Computed values

La₂Rh₂Au in No. 65, (110) slab, 3.8 Å film; DFT (r2SCAN); DOS near EF (about ±0.2 eV) 0.653 states/eV per atom
Y₂Au₂Pb, (100) thin film, about 8 Å thick, with Cd for the outermost Au; DFT (PBEsol); DOS near EF (about ±0.2 eV) 0.635 states/eV per atom
MgTiZn₂ in No. 225; hybrid DFT (HSE06); DOS near EF (about ±0.2 eV) 0.388 states/eV per atom; ⟨vF⟩ 4.859 10⁵ m/s
ZrNiGe in Pnma, (010) surface, 3.9 Å film; r2SCAN+rVV10; DOS near EF (about ±0.2 eV) 0.522 states/eV per atom
RuIrCuAl in P4mm; DFT (LDA); DOS near EF (about ±0.2 eV) 0.867 states/eV per atom; ⟨vF⟩ 2.739 10⁵ m/s
Heusler TiPd2Sn in Fm-3m; hybrid DFT (HSE06); DOS near EF (about ±0.2 eV) 0.426 states/eV per atom; ⟨vF⟩ 4.823 10⁵ m/s
PtPd₅Cu₆ in No. 65, (010) slab, 18.9 Å film; HSEsol (remark: doubtful); DOS near EF (about ±0.2 eV) 0.352 states/eV per atom
Hf₄S in No. 13; DFT (LDA); DOS near EF (about ±0.2 eV) 0.576 states/eV per atom